Calculated properties

According to DFT-r2SCAN, the recoil ejection of O from the surface of initially bare Al(110), then modified (added O: 17.8 per nm²) (kick along the outward normal to the O atom, which has 2 O-Al bonds to the surface and is outermost, 0.90 nm² cell at 0 K) has an average O-Al bond length to the surface before the kick of 1.70 angstrom, a Bader charge on the kicked O atom before the kick of -1.62 e and an average Bader charge on the bonded Al neighbours prior to recoil of 2.46 e.